First-principles data

ωB97M-V//r²SCAN+rVV10 with a CCSD(T) cluster correction predicts that the reaction GaCl3(g) + H* → GaCl2* + HCl(g) (exchange with a surface group; the two bonds swap partners) at a surface Si atom on Si(001) surface with a 2×1 surface unit cell and H termination (cell cross-section 2.36 nm² parallel to the surface) (remark: not checked against measurements) has an adsorption energy before reaction (negative if bound) of -0.66 eV, a reaction energy ΔE, separated reactants → separated products of 0.16 eV, a reaction energy from separated reactants to adsorbed products, before desorption of -0.17 eV and a desorption energy of the gaseous product of 0.33 eV.

HSE06-D3(BJ)//r²SCAN+rVV10 with a CCSD(T) cluster correction gives the etch step (*O)3Si(SH) + H2O(g) → (*O)2Si(OH)(SH) + *OH (H2O breaking the Si-O back bond) on α-cristobalite SiO2(101) with 4.9 single silanols per nm² (1.63 nm² cell) (remark: not checked against measurements) a reactant adsorption energy (negative if bound) of -0.55 eV and an energy of the product state with respect to the non-interacting reactants of 1.02 eV.